[one-shot HSE06 on r²SCAN+rVV10 orbitals and geometries] T-phase (P42/nmc) Hf0.5Zr0.5O2 (112) film with 8 layers of metal ions and vacuum on both sides, indexed on a 3.6 × 3.6 × 5.2 Å cell, Hf and Zr in alternate planes, with 1 × (O replaced by 2 Cl) on each face per 37 Å² cell (remark: not checked against measurements): E_rel of the parent crystal (reference: bulk monoclinic P21/c) = 125.9 meV per cation
[LDA on r²SCAN+rVV10 geometries] substrate-free HfO2 film with a thickness of 3 cation layers, cut parallel to the (111) plane of the polar Pca21 crystal, polar axis c, with 4 × (O replaced by 2 F) on each face per 45 Å² cell, faces named by its polarization as cut (remark: not checked against measurements): E_rel of the parent crystal (reference: bulk monoclinic P21/c) = 48.6 meV per cation
[LDA on r²SCAN+rVV10 geometries] substrate-free ZrO2 film with a thickness of 6 cation layers, cut parallel to the (001) plane of the polar Pca21 crystal, polar axis c, with 1 × (O replaced by NH) on each face per 27 Å² cell, faces named by its polarization as cut (remark: not checked against measurements): E_rel of the parent crystal (reference: bulk monoclinic P21/c) = 40.1 meV per cation